Within HSE06 hybrid DFT, Ga₂SiSe in I4̄2d, #122 is found to have a calculated smallest direct band-gap energy E_g,dir of 1.78 eV, a mass per unit volume of 4.38 g cm⁻³ and a signed distance to the hull of all other phases (positive above) of 43 meV/atom. ordered AlAs₀.₅P₀.₅ in P4̄m2, #115 was studied in r²SCAN+rVV10, where its B_0 equals 85 GPa. Within r2SCAN meta-GGA, the (001) Ca₃RhC₄ surface in C2/m, #12 is found to have a workfunction of 2.41 eV. Cs₂CuNbTe₄ in Fddd, #70 was studied in r²SCAN+rVV10, where its mean atomic volume equals 38.8 Å3/atom. Within DD-r²SCANH, 3C-AlN is found to have a calculated E_g of 5.60 eV. Experimentally, it has a band gap of 5.34 eV (zinc blende, indirect). Within r2SCAN meta-GGA, Mg₃TeO₆ in R3̄, #148 is found to have a highest zone-centre vibrational wavenumber excluding the longitudinal-optical (LO) shift of 778 cm-1, a position of the strongest Raman peak between 120 and 400 cm⁻¹ of 250 cm-1, an absolute Raman efficiency of the dominant line in the 120–400 cm⁻¹ window of 9.9 10⁻⁹ per cm and steradian, an area of the dominant Raman band in the 120–400 cm⁻¹ window normalised to the whole-spectrum area of 3 % and a combined scattering efficiency of all Raman peaks from 120 to 400 cm⁻¹ (longitudinal optical phonons omitted) of 25.6 10⁻⁹ per cm and steradian. Within r2SCAN meta-GGA, the (011) BaCd₂O₃ surface in Immm, #71 is found to have a γ_surf of 0.80 J m-2. Within r2SCAN meta-GGA, Ta₂GaC MAX phase is found to have a G of 121.9 GPa and a modulus of elasticity of 307 GPa.